Computed values

1. a-InGaZnO$_{4}$, O atom (bonded to 3 In and 1 Ga; 2.65 Å from the defect) at an O vacancy holding two H (charge +2; as one H on metal and a hydroxyl; the missing O was bonded to 2 In and 1 Zn; nearest metals In at 2.0 Å, In at 2.3 Å, Zn at 2.7 Å, Ga at 3.4 Å and Ga at 3.6 Å): r2SCAN (remark: not checked against measurements; a learned potential made the glass; the structure isn't a minimum in HSE06; without the cell's charged background, about 0.2 eV higher per unit of positive charge; with the core hole its sign may differ) initial-state contribution to the O 1s binding energy shift from the average over O atoms in the defect-free film 0.30 eV, change in the atom's initial-state O 1s binding energy on introducing the defect 0.18 eV
2. bare Si(100), with buckled dimers (p(2×2)), band of the symmetric C-H stretch of CH3 bonded to N (the higher in wavenumber of 2 such; one mode per cell) at the reacting site after the step Hf(NEtMe)4 → Hf(NEtMe)3* + NEtMe*, 1.2 nm² cell: PBEsol (remark: not checked against measurements; the product may have lower forms) infrared intensity I$_{⊥}$ (per cell, field perpendicular to the surface plane) 0.0 km/mol
3. bare Mo(110), MoO2Cl2 adsorbed on a full inhibitor layer of bis(dimethylamino)dimethylsilane (bound by SiMe2(NMe2)2 → SiC6H17N2* + ½ H2; 2.0 per nm²), 1.54 nm² cell, gas at 10 Pa: transition-state theory on r²SCAN+rVV10 (remark: not checked against measurements; the adsorbed precursor is ionized, so this holds only at about one per cell; with estimated vibrations) common logarithm of the fraction of sites occupied by the intact molecule at equilibrium at 400 °C, disregarding reactions -2.5
4. interstitial Li in amorphous SiO$_{2}$, Fermi level in the centre of the gap: HSE06 on r²SCAN geometries (remark: not checked against measurements; a learned potential made the glass) stable charge state q 1 e
5. pristine Ru(0001), surface Ru atom (bonded to 9 Ru, and to C of the adsorbate; level with the adsorbate-free surface's top heavy atom; one of 3 alike) beside the adsorbed product of the step OMe* → O* + CH3* (earlier: OMe is adsorbed alone), at a coverage of 0.99/nm²: r²SCAN on r²SCAN+rVV10 geometries (remark: the product may have lower forms) atoms-in-molecules (AIM) charge on Ru in the ground state 0.07 e, Bader atomic charge q(Ru) in the core-hole final state, hole charge counted -0.21 e, initial-state Ru 3d5/2 CLS range over like atoms (max − min) 0.09 eV
6. a-In$_{2}$O$_{3}$, In atom (bonded to 6 O at 2.04 to 2.34 Å), quenched structure 3, no defects: LAK on r²SCAN geometries (remark: such values missed their lab check, which had only other elements; a learned potential made the glass) ¹¹⁵In C_Q -235 MHz
7. baddeleyite-type HfO$_{2}$, Ta$_{i}$, charge -2, spin 1/2, about C1 symmetry, nucleus: Hf with 7 O at 2.03 to 2.24 Å, 5.23 Å from the atom with the most spin: r²SCAN on HSE06 geometries (remark: hardly checked against measurements for such a metal; this charge is never the stable one; the orbital term is left out, and may be large; the isotropic part lacks core polarization) isotropic component of the ¹⁷⁷Hf hyperfine tensor 21.8 MHz, axial hyperfine constant b of hafnium-177 with A∥ = a + 2b 1.34 MHz
8. CoCp2 adsorbed on α-cristobalite SiO2(101) with 4.9 Si-CH3 per nm², adsorbed without dissociation, 0.61/nm²: r²SCAN+rVV10 Q$_{Bader}$(adsorbate), net 0.02 e, adsorbate-induced shift of the vacuum level -0.03 eV, adsorbate magnetic moment, Hirshfeld spin analysis, magnitude 0.99 μ_B
9. OH-terminated anatase TiO$_{2}$(001) (4.7 terminal OH nm⁻²), surface O atom (bonded to Ti; accepting an H bond from N, accepting 2 H bonds from O; 0.2 Å below the adsorbate-free surface's top heavy atom) beside reacted NH3 (turned into NH4 (with H from the slab, with no bond to the surface)), at a coverage of 0.78/nm²: r²SCAN on r²SCAN+rVV10 geometries (remark: the real surface's full reconstruction is left out; other products may be lower) atoms-in-molecules (AIM) charge on O in the ground state -1.11 e, Bader atomic charge q(O) in the core-hole final state, hole charge counted -0.70 e
10. 6-cation-layer CeO$_{2}$(100) slab (fluorite, Fm-3m) in vacuum, 4 H$_{2}$O adsorbed on each surface per 29 Å² cell: r²SCAN+rVV10 (remark: not checked against measurements) average metal–OH bond length of surface μ_2-OH 2.37 Å, avg. OH Bader charge (at the surface, bound to 2 cations) -0.62 e, average Bader charge q of non-cation-bound H$_{2}$O at the surface 0.00 e
11. ordered Ga$_{0.125}$Al$_{0.875}$N [Cm], La$_{Al}$, alloy with ordered site occupancy, 2a crystallographic site with 4 adjacent nitrogen atoms, 1.90 Å away on average: HSE06 (remark: less sure for a partly filled d or f shell; the host's gap may be too narrow) (1+/0) defect level above the top of the valence band 0.59 eV, (1+/0) defect level below the bottom of the conduction band 4.64 eV
12. wurtzite AlN [P6$_{3}$mc], O$_{i}$: HSE06 (remark: a lower state may be missing; this method missed its lab check on levels) full width at half maximum of the emission band at room temperature for electron capture at charge +1 0.81 eV
13. fcc Au, interstitial boron (B$_{i}$) diffusion, path: the lowest for long-range travel: RPBE (remark: the same calculation in PBEsol missed its lab check) pressure derivative of the migration barrier, dE_m/dP 3.4 Å3, strain derivative of the migration barrier for biaxial strain in the (111) plane (tensile positive), minimum over orientations -128 meV/%, rate of change of the diffusion barrier with equibiaxial tensile strain in the (111) plane, highest value over orientations 23 meV/%, strain coefficient of the migration energy under uniaxial tension along [100] -2 meV/%
14. Ge(111) surface with each topmost Ge atom bonded to one H atom, etch step (*Ge)3GeH + NH3(g) → (*Ge)2GeH(NH2) + *GeH (NH3 breaking the Ge-Ge back bond), cell area 1.25 nm²: transition-state theory on HSE06-D3(BJ)//r²SCAN+rVV10 (remark: r2SCAN+rVV10 missed its lab check on barriers) log10 of the reaction rate per free site in s⁻¹ from the gas phase at 1 Torr and 25 °C -29.8, log10 of the reaction rate per free site in s⁻¹ from the gas phase at 1 Torr and 250 °C -15.9, log10 of the reaction rate per free site in s⁻¹ from the gas phase at 1 Torr and 600 °C -8.3, log10 of the rate constant in s⁻¹ for reaction from the adsorbed state at 25 °C -23.5
15. adsorbed layer of iodine atoms on ScSi(010) (Sc/Si-terminated, unit cell with c < a < b), supercell area of 1.16 nm²: r²SCAN+rVV10//rev-vdW-DF2 (remark: not checked against measurements; the program warned about an electronic state) mean reaction energy per adsorbate for forming the adlayer from I2(g), at 0.9 nm⁻² -2.95 eV, mean reaction energy per adsorbate for forming the adlayer from I2(g), at 1.7 nm⁻² -2.90 eV, mean reaction energy per adsorbate for forming the adlayer from I2(g), at 2.6 nm⁻² -2.84 eV, mean reaction energy per adsorbate for forming the adlayer from I2(g), at 3.4 nm⁻² -2.81 eV, mean reaction energy per adsorbate for forming the adlayer from I2(g), at 4.3 nm⁻² -2.70 eV, mean reaction energy per adsorbate for forming the adlayer from I2(g), at 5.2 nm⁻² -2.61 eV
16. H$_{2}$O$_{2}$/InP(110), clean surface, adsorbed without dissociation, 0.68/nm²: RPBE-D3//r²SCAN+rVV10 (remark: the same calculation in r2SCAN+rVV10 missed its lab check; at best metastable, as a reacted form is lower in r2SCAN+rVV10) adsorption energy, negative when adsorption is favourable -0.73 eV